Simulation summary

According to r2SCAN molecular dynamics, the recoil ejection of AlF from the surface of a-Al₂O₃ with OH (reconstructed) + 3.6 HF nm⁻² (24.94 eV recoil along the outward surface normal applied to AlF as a unit, bridging ligands included, 5 Al-O and 1 F-Al surface bonds, Al 3.63 Å beneath the topmost atom, 1.11 nm² supercell, T = 0 K, single MD trajectory, fragment taken as the kicked atoms with any ligands carried along, less any that detached) (remark: a learned potential made the glass) has an out-of-plane kinetic energy of the departing fragment at 52.89 fs of 2.57 eV, an out-of-plane kinetic energy of the departing fragment at 68.97 fs of 1.80 eV, an out-of-plane kinetic energy of the departing fragment at 90.73 fs of 0.75 eV and an out-of-plane kinetic energy of the departing fragment at 127.37 fs of 0.42 eV.